Simulation summary

| Crystal | System | Method | Result |
|---|---|---|---|
| first intermediate in the aqueous cleavage of the Ge-Ge bond of Ge(OH)2-Ge on an edge of a ten-atom cage cut from germanium and capped with H, as on a (100) face (a cluster model of germanium) by HF2⁻ | 3 further explicit waters, etchant at 1 mol/L, associative path; at this point: adduct | ωB97M-V/SMD//B3LYP-D4 | bond order (Wiberg) of the Ge–Ge linkage to the departing fragment 0.92; central Ge atomic charge (IAO) 0.98 e; leaving Ge atom charge (IAO) 0.02 e; Ge-F Wiberg bond order (new bond) 0.45 |
| second saddle point on the aqueous HF2⁻ cleavage path of the Ge-Ge bond of Ge(OH)F2-GeH3 (cluster model of germanium) | 3 further explicit waters, etchant at 1 mol/L, associative path; at this point: Ge-F forms and 3 H transfers | ωB97M-V/SMD//B3LYP-D4 | bond order (Wiberg) of the Ge–Ge linkage to the departing fragment 0.89; central Ge atomic charge (IAO) 1.44 e; leaving Ge atom charge (IAO) 0.24 e; Wiberg index of the developing Ge···F bond 0.22 |
| first transition state in the aqueous oxidation of the Ge-Ge bond of Ge(GeH3)(OH)2-GeH3 (a cluster model of germanium) by peracetic acid | 3 further explicit waters, etchant at 1 mol/L, multistep oxidation; at this point: Ge-O forms and H transfer | ωB97M-V/SMD//B3LYP-D4 | bond order (Wiberg) of the Ge–Ge linkage to the departing fragment 0.94; central Ge atomic charge (IAO) 0.87 e; leaving Ge atom charge (IAO) 0.32 e; Wiberg index of the developing Ge···O bond 0.12 |
| second transition state in the aqueous cleavage of the Ge-Ge bond of Ge(GeH3)(OH)2-GeH3 (a cluster model of germanium) by F⁻ | 4 further explicit waters, etchant at 1 mol/L, associative path; at this point: Ge-Ge breaks | ωB97M-V/SMD//B3LYP-D4 | bond order (Wiberg) of the Ge–Ge linkage to the departing fragment 0.11; central Ge atomic charge (IAO) 1.35 e; leaving Ge atom charge (IAO) -0.38 e |